First-principles data

| Crystal | Space group | Case | Functional | Remark | Result |
|---|---|---|---|---|---|
| 4H-SiC | - | Al atom occupying a Si lattice site complexed with a C antisite on the Si site (Al_Si–C_Si), energetically preferred configuration in each charge state | HSE06 | not checked against measurements | min eig(Pij), elastic dipole tensor, q = -1, EF − E_VBM = 0 (positive for expansion) -11.4 eV; median eigenvalue of Pij for q = -1 and EF = Ev (positive = lattice expansion) -9.1 eV; largest elastic dipole eigenvalue at charge -1, Fermi energy at the valence-band maximum (positive if the lattice expands) -7.1 eV |
| Hf(OH)3-NHHf(OH)3 + H2O2 reaction (aq, Hf–N cleavage, O–O retained, cluster model of oxidized Hf nitride surface) | - | pathway with the entering group first bound to the metal, at 1 M etchant with 3 more explicit waters | LC-ωPBE-D3(BJ)/SMD//B3LYP-D4 | this method missed its lab check; in ωB97M-V/SMD it lies below a neighboring minimum, so is no barrier from that side; includes the metal's uptake of water; the metal may hold too few waters; forms with a further bridge, which can be much lower, were left out | ΔG‡(TS2, H transfer) measured from the separated reactants at 25 °C -169.9 kJ/mol; free energy of the H-transfer transition state TS3 relative to the isolated reactants at 25 °C -194.4 kJ/mol |
| amorphous In-Ga oxide (In:Ga = 2:1) | - | O atom (of a hydroxyl; neighbours In at 2.17 Å (which has 6 O), In at 2.20 Å (6 O), In at 2.44 Å (6 O); H at 1.020 Å; 1.02 Å from the defect) at interstitial H (charge +1; as a hydroxyl; nearest metals In at 2.5 Å, In at 2.6 Å, In at 2.8 Å, Ga at 2.8 Å and In at 3.1 Å) | LAK with a full core hole on r²SCAN geometries | such values missed their lab check; a learned potential made the glass | O K-edge XAS onset shift vs. the same atom in the defect-free structure 1.98 eV; shift in the center of gravity of the O K-edge absorption relative to the same atom without the defect 0.94 eV |
| W on Si's site near the interface of pseudomorphic Si0.75Ge0.25 on Si(001) | - | in Si0.75Ge0.25, 2.1 Å from interface 1, bonded to 4 Si atoms | TASK | one site in one model; shallow levels aren't counted | stable charge state at the VBM of Si0.75Ge0.25 0.00 e; stable charge state at the CBM of Si0.75Ge0.25 -1 e |
| adsorbed CO on the Ni-terminated δ-phase Ni2Si(100) slab (lattice parameters b < a < c) with a preadsorbed Si coverage of 15.3 nm⁻² | - | surface cell area 1.05 nm² | RPBE//rev-vdW-DF2 | the same calculation in rev-vdW-DF2 missed its lab check on clean surfaces; the surface itself rearranges | energy of adsorption (negative = exothermic) 0.03 eV; coverage-induced change in adsorption energy from the clean surface (positive if weaker) 1.53 eV |
| hydroxylated hexagonal La2O3(0001) (10.0 OH/nm²) | - | surface O atom (bonded to H and 3 La; donating an H bond to O; 0.1 Å below the adsorbate-free surface's top heavy atom) beside the adsorbed product of the step O-H* + O-Hf(C5H5)(NMe2)2* → (O)2Hf(C5H5)(NMe2)* + HNMe2 (earlier: HfCp(NMe2)3 binds at O-H and loses NMe2 as HNMe2), adsorption density 0.83 nm⁻² | r²SCAN ΔSCF on r²SCAN+rVV10 geometries | its lab check passed, but had no case like this; one of several forms of this termination; the surface is metastable, as it has a lower form; the substrate's O line converged slowly; the product may have lower forms; a little less sure, as it converged slowly | O 1s core-level shift with respect to the substrate line 1.88 eV; O 1s XPS shift due to final-state effects, measured from the substrate's own peak 1.25 eV |
| hydroxylated α-Al2O3(0001), with 15.3 bridging OH per nm² | - | Cu atom (in C8H17Cu2N2; bonded to N and Cu, and to O of the surface; one of 2 alike) of the adsorbed product of the step O-H* + [Cu(iPr-amd)]2 → O-Cu2(iPr-amd)* + HiPr-amd (iPr-amd = N,N'-diisopropylacetamidinato), coverage 0.73 per nm² | r²SCAN ΔSCF on r²SCAN+rVV10 geometries | its lab check passed, but had no case like this; its calibration, in a metal, may not carry over; the product may have lower forms; less sure for a transition metal in a compound | Cu 2p3/2 BE (vs. E_vac of the adsorbate-free surface, one-point calibration to experiment) 936.63 eV |
| rhombohedral ZnInGaO4 | R3m | O vacancy, ordered structure, O site coordinated by 1 Ga and 3 In, neutral charge state, defect concentration 1×10²⁰ cm⁻³ | HSE06 (partly with r²SCAN force constants) + T-matrix and Boltzmann transport | the same calculation in r2SCAN missed its lab check; the real, disordered material conducts heat much less well; a lower structure may have been missed; this charge state may not be the stable one | κph(300 K) along c 13.5 W/(m·K) |